Task: estimate the PBE result for ordered Ge₀.₂₅Si₀.₇₅ (space group P2/m, #10).
Answer: lattice parameter a 6.437 Å, cell length b 3.898 Å, lattice constant c 6.745 Å, density 3.078 g/cm^3, average nearest-neighbor distance 2.375 Å and angle between the a and c axes of the conventional cell 90.01 °

Q: What does PBE give for substitutional hafnium on the zirconium site (site 1 of 2) in ordered ZrGe₀.₅Si₀.₅O₄ (space group I4̄, #82) (site fraction 1/4)?
A: The computed largest gap near EF is 4.014 eV and the computed E_LUMO − E_HOMO is 4.014 eV.

Q: What does PBEsol give for sodium lanthanum oxide (NaLaO₂) (space group I4₁/amd, #141)?
A: The formation enthalpy is -2.75 eV/atom.

Task: estimate the MS2 result for ScAlGa₂O₆ (space group Cm, #8).
Answer: computed energy gap 3.34 eV